Computed values

compound, symmetry, case, theory, remark, result
vacuum-separated ZrO₂ (001) slab containing 6 cation planes and constructed from the antipolar orthorhombic structure (space group Pbca), -, "indexed on a 10.1 × 5.3 × 5.1 Å cell, bare, doped with 2 N for O and 1 O vacancy per 53 Å² cell, dopants in the middle layers", r²SCAN+rVV10, not checked against measurements; the doped film is only metastable, average number of cation neighbors of N 4; average length of the bonds formed by nitrogen 2.155 Å; mean Bader charge q_B of nitrogen -1.68 e; minimum N–N separation 4.79 Å; min. V_O–N spacing 4.04 Å; mean bond-vector change far from the dopant atoms 0.15 Å
clean AlN(0001)-2×2 with Al adatoms, -, "reaction PH3(g) → PH2* + H* (dissociative adsorption; PH2 goes to the Al rest atom and H to the Al adatom) at an adatom and the nearest rest atom (bare Al and bare Al), 1.00 nm² cell", HSE06-D3(BJ)//r²SCAN+rVV10, not checked against measurements; one fragment hasn't reached its own site; other bonds change too, product energy relative to the isolated reactants -2.31 eV
amorphous InZnO_x (In/Zn = 1/3), -, "O atom (bonded to 1 In and 3 Zn at 1.97 to 2.20 Å), melt-quench model no. 6, without defects", LAK on r²SCAN geometries, such values missed their lab check; a learned potential made the glass, ¹⁷O C_Q -2.26 MHz
aqueous cleavage of the Si-N bond of Si(OPO(OH)2)(OH)2-NHSiH3 (a cluster model of nitride in phosphoric acid) by HF with H3PO4, -, "3 more waters included explicitly, 1 mol dm⁻³ etchant with its components already associated, proceeds associatively", ωB97M-V/SMD//B3LYP-D4, this method missed its lab check, "E_el(reactant complex) − E_el(separated reactants) -68.6 kJ mol⁻¹; ΔE_elec of TS1 (Si-O formation) vs. separated reactants -44.5 kJ mol⁻¹; relative electronic energy of the first intermediate (adduct, separated reactants = 0) -89.1 kJ mol⁻¹; second-TS electronic energy referenced to the separated reactants, Si-F forms and H transfer -61.0 kJ mol⁻¹; electronic energy of the addition intermediate Int2 relative to the separated-reactant asymptote -126.5 kJ mol⁻¹; electronic energy of the third saddle point (Si-O breaking) relative to the separated-reactant limit -74.9 kJ mol⁻¹"
cubic gallium phosphide, -, "Si-Si pair (Si_Ga–Si_Ga), charge +1, spin 1/2, about C2v symmetry, nucleus: Si with 4 P at 2.28 to 2.31 Å, part of the defect and with the most spin, mean of 2 alike", DD-PBE0 on HSE06 geometries, -, N↑ − N↓ in the atom's Voronoi cell 0.159 electrons
reaction Hf(NH2)(Cp)* → Hf(Cp)* + NH2* on Hf/N-terminated HfN(100), -, -, rev-vdW-DF2, this method puts whole depositions too far uphill, "surface reaction energy ΔE, each adsorbate in its own cell 1.24 eV"
wurtzite gallium nitride, P6₃mc, "Cd-Ca pair (Cd_Ga–Ca_Ga), charge -1, spin 1/2, about Cs symmetry, nucleus: N with 2 Ga at 1.90 Å, 1 Cd at 2.18 Å and 1 Ca at 2.24 Å, with the most spin", HSE06, -, isotropic ¹⁴N hfcc 25.5 MHz; ¹⁴N dipolar HFCC A_dip (A∥ = A_iso + 2A_dip) 35.2 MHz; e²Qq/h (¹⁴N) 4.48 MHz; quadrupole asymmetry parameter 0.40; N↑ − N↓ in the atom's Voronoi cell 0.753 electrons; N_s↑ − N_s↓ in the atom's PAW sphere 0.019 electrons
ferroelectric orthorhombic hafnium oxide, -, "Sr-Sr pair (Sr_Hf–Sr_Hf), charge -1, spin 1/2, about C1 symmetry, nucleus: Hf with 7 O at 2.02 to 2.29 Å, 3.99 Å from the atom with the most spin", PBEsol on HSE06 geometries, the electron may be partly the host's own; the isotropic part lacks core polarization, isotropic hyperfine coupling constant of ¹⁷⁷Hf 21.8 MHz; ¹⁷⁷Hf dipolar HFC A_dip (A∥ = A_iso + 2A_dip) 6.86 MHz